Computed values

crystal, symmetry, case, theory, result, experimental value
BaSnO₃, Cmmm, at the lattice parameters of BaTiO₃, r2SCAN, calculated band gap Eg 2.64 eV, unstrained BaSnO3 (Pm-3m): band gap = 3.0 eV
NiZrO₃, R3̄, under biaxial strain of +0.5% in the (101̄0) plane, r2SCAN+rVV10, total magnetic moment per atom 0.40 μB/atom, -